DFT results

## TiO (P-62m), Ce substituting for Ti (6-fold site), 11.1% Ce
MGGAC results
remark: doubtful: the average over energy may be far from the value at the Fermi level itself, and can even change the other way
electronic DOS in a window of about ±0.4 eV centered on the Fermi energy: 0.337 states/eV per atom

## RuPt₁₄Pd (P4/mmm, #123)
r2SCAN+SOC results
electronic DOS in a window of about ±0.4 eV centered on the Fermi energy: 1.342 states/eV per atom

## Fe13Si3 (Pm-3m), neutral Fe vacancy (site 4 of 4), 32-atom cell
HISS results
electronic DOS in a window of about ±0.4 eV centered on the Fermi energy: 0.246 states/eV per atom
spin polarization near the Fermi level: -8.46 %
total spin magnetic moment of the cell: 66.41 μ_B
largest local magnetic moment (spin contribution): 3.161 μ_B

## NiCuAl₂ (Fm-3m, #225)
rVV10 results
electronic DOS in a window of about ±0.4 eV centered on the Fermi energy: 0.238 states/eV per atom

## CaFeCoC₂ (I-4m2, #119)
DFT (PBEsol) results
electronic DOS in a window of about ±0.4 eV centered on the Fermi energy: 0.418 states/eV per atom

## Pd₅HgP (P4/mmm, #123), point defect Zn_Hg, substitution level 1/4
DFT (PBEsol) results
electronic DOS in a window of about ±0.4 eV centered on the Fermi energy: 0.428 states/eV per atom

## LaCo₄B₄ (P4₂/n, #86), point defect Lu_La, substitution level 1/4
mBEEF results
electronic DOS in a window of about ±0.4 eV centered on the Fermi energy: 0.479 states/eV per atom

## Sr₃NiAl₃Ge₂ (P31m, #157), neutral point defect V_Al, calculated in a cell of 27 atoms
r2SCAN+SOC results
electronic DOS in a window of about ±0.4 eV centered on the Fermi energy: 0.449 states/eV per atom